Simulation summary

| formula | symmetry | case | functional | remark | smallest-magnitude principal component of A(²⁷Al) [MHz] | intermediate-magnitude principal value of the ²⁷Al hyperfine tensor [MHz] | largest-magnitude principal component of A(²⁷Al) [MHz] |
|---|---|---|---|---|---|---|---|
| α-Al2O3 | R-3c | N on O's site next to Y on Al's site, charge 0, spin 1/2, about C1 symmetry, nucleus: Al with 5 O at 1.86 to 2.00 Å and 1 N at 1.88 Å, 1.88 Å from the atom with the most spin | HSE06 | the isotropic part lacks core polarization | -28.2 | -30.0 | -30.5 |